Within Meep, on r2SCAN+rVV10 with the gap of HSE06, Tl2Sn2S5 (space group C2/c) is found to have a polarization contrast ratio of the wire grid at a wavelength of 193 nm of 24.8 dB and a TM transmittance of the wire grid at 193 nm of 30 %.
Within Meep, on r2SCAN+U, Ba2NiUO6 (space group Fm-3m) (gap: own, wavelength: 193, period: 100, width: 30, height: 150) is found to have a polarization contrast ratio of the wire grid at a wavelength of 193 nm of 15.3 dB and a TM transmittance of the wire grid at 193 nm of 44 %.
Within Meep, on r2SCAN with the gap of HSE06, Sm2(CN2)3 (space group C2/m) is found to have a polarization contrast ratio of the wire grid at a wavelength of 193 nm of 29.8 dB and a TM transmittance of the wire grid at 193 nm of 28 %.
Within Meep, on r2SCAN with the gap of HSE06, Ba2SrUO6 (space group R-3) is found to have a polarization contrast ratio of the wire grid at a wavelength of 193 nm of 7.0 dB and a TM transmittance of the wire grid at 193 nm of 64 %.
HfCuAu (space group I4mm) was studied in Meep, on r2SCAN, where its polarization contrast ratio of the wire grid at a wavelength of 193 nm equals 20.2 dB and its TM transmittance of the wire grid at 193 nm equals 28 %.
bct Sn (space group I4/mmm) was studied in Meep, on r2SCAN, where its polarization contrast ratio of the wire grid at a wavelength of 193 nm equals 1.5 dB and its TM transmittance of the wire grid at 193 nm equals 31 %.
In4SbS8 (space group F-43m) was studied in Meep, on r2SCAN+rVV10, where its polarization contrast ratio of the wire grid at a wavelength of 193 nm equals 26.5 dB and its TM transmittance of the wire grid at 193 nm equals 29 %.
Within Meep, on r2SCAN, Mg5CuAu6 (space group Immm) is found to have a polarization contrast ratio of the wire grid at a wavelength of 193 nm of 8.4 dB and a TM transmittance of the wire grid at 193 nm of 21 %.
Ba2BiNbO6 (space group R-3) was studied in Meep, on r2SCAN with the gap of HSE06, where its polarization contrast ratio of the wire grid at a wavelength of 193 nm equals 28.8 dB and its TM transmittance of the wire grid at 193 nm equals 27 %.
PrRhIn4 (space group Cmcm) was studied in Meep, on r2SCAN+rVV10, where its polarization contrast ratio of the wire grid at a wavelength of 193 nm equals 12.6 dB and its TM transmittance of the wire grid at 193 nm equals 29 %.
CdZnSb2 (space group P2_12_12_1) was studied in Meep, on r2SCAN+rVV10 with the gap of HSE06, where its polarization contrast ratio of the wire grid at a wavelength of 193 nm equals 11.7 dB and its TM transmittance of the wire grid at 193 nm equals 29 %.
CdSnGeAsP (space group P1) was studied in Meep, on r2SCAN with the gap of HSE06, where its polarization contrast ratio of the wire grid at a wavelength of 193 nm equals 17.4 dB and its TM transmittance of the wire grid at 193 nm equals 32 %.
Within Meep, on r2SCAN+rVV10 with the gap of HSE06, Cs2Th2S5 (space group Cmce) is found to have a polarization contrast ratio of the wire grid at a wavelength of 193 nm of 38.1 dB and a TM transmittance of the wire grid at 193 nm of 26 %.
Within Meep, on r2SCAN, MgPtSn2 (space group Cmcm) is found to have a polarization contrast ratio of the wire grid at a wavelength of 193 nm of 13.6 dB and a TM transmittance of the wire grid at 193 nm of 29 %.
Within Meep, on r2SCAN with the gap of HSE06, CdAsP (space group Pna21) is found to have a polarization contrast ratio of the wire grid at a wavelength of 193 nm of 21.4 dB and a TM transmittance of the wire grid at 193 nm of 32 %.
PtSn4 (space group Ccce) was studied in Meep, on r2SCAN, where its polarization contrast ratio of the wire grid at a wavelength of 193 nm equals 10.4 dB and its TM transmittance of the wire grid at 193 nm equals 28 %.